Formula & Functional & Remark & n-type barrier height [eV] & p-type barrier height [eV] \\
\hline
Im$\bar{3}$m Ta(100) contact on C222$_{1}$ Y$_{3}$TaO$_{7}$(010) & r²SCAN+rVV10 with HSE06 band edges & this method failed a lab check: a barrier's change between two metals on one substrate & 1.46 & 3.60 \\